crystal	space group	case	theory	formation enthalpy [eV]
copper diphosphide (CuP2)	P2_1/c	neutral copper self-interstitial (Cu_{i}), 24-atom supercell, P-rich conditions	PBE	2.01